Calculated properties

Crystal; Symmetry; Case; Theory; Remark; Electron band mass [m_e]
O₄SnZn₃; C2/m; -; PBEsol; -; 0.51
HfZr3O8; Amm2; -2% biaxial strain in the (001) plane; r2SCAN; -; 0.93
clinoenstatite-type magnesium metagermanate; -; uniaxial strain ∥ [001]: +2.4%; PBEsol; -; 0.34
Ge₂SeTe; -; ultrathin sheet, +0.5% in-plane biaxial strain; rev-vdW-DF2; doubtful; 0.17
S₃SeW₂; Cm; under an applied pressure of 2 GPa; GFN1-xTB (tight binding); doubtful; 0.63
AsSSe₂Tl₃; Cm; -; PBEsol; -; 0.35
AlLa₂LuO₆; C2/m; -; PBEsol; -; 1.04
Al₂LaO₆Y; I4̄2m; ε_biax = -0.5% in the (001) plane; r2SCAN; -; 0.62
lanthanum scandate; P2₁/m; -; PBE; -; 0.73
w-boron nitride; -; biaxially strained by +1.6% in the (112̄0) plane, cell otherwise fixed; PBEsol; -; 0.42
Ga4ScAlN6; Cm; -; r²SCAN+D3(BJ)-ATM; -; 0.24
O₄SiSn; C222₁; -; mBJ; -; 0.82